MgIr₄Al₃ (P4/mmm) by r2SCAN -> colour CIELAB (L*) 73, colour CIELAB (a*) 0.00, colour CIELAB (b*) 3, colour CIELAB (C*) 3
Hf4Pd (I4/mmm) by r2SCAN -> colour CIELAB (L*) 80, colour CIELAB (a*) -3, colour CIELAB (b*) 12, colour CIELAB (C*) 13
CsCo2P2 (I4/mmm) by r2SCAN -> colour CIELAB (L*) 73, colour CIELAB (a*) -4, colour CIELAB (b*) 15, colour CIELAB (C*) 16
TaFe₄In (F4̄3m) by r2SCAN -> colour CIELAB (L*) 79, colour CIELAB (a*) -2, colour CIELAB (b*) 3, colour CIELAB (C*) 4
scandium diiodide (P6₃mc) by r²SCAN+rVV10 -> colour CIELAB (L*) 37, colour CIELAB (a*) -2, colour CIELAB (b*) -12, colour CIELAB (C*) 12
Hf₂Sn (Cmmm) by r2SCAN -> colour CIELAB (L*) 78, colour CIELAB (a*) -1, colour CIELAB (b*) 4, colour CIELAB (C*) 4
Ca₂Cu₃Si₂ (C2/m) by r2SCAN -> colour CIELAB (L*) 76, colour CIELAB (a*) 0.00, colour CIELAB (b*) 5, colour CIELAB (C*) 5
HfAg₅ (C2/m) by r2SCAN -> colour CIELAB (L*) 73, colour CIELAB (a*) 3, colour CIELAB (b*) 1, colour CIELAB (C*) 3